Compound & Space group & Functional & Heat of formation [eV/atom] \\
\hline
Ba6In5N & R-3c & r2SCAN & -0.63 \\
Ti12NiIn3 & P4/mmm & r2SCAN & -0.16 \\
Mo3Sb7 & Im-3m & optB88-vdW & 0.04 \\
(O2)RhF5 & C2/m & r²SCAN+rVV10 & -1.14 \\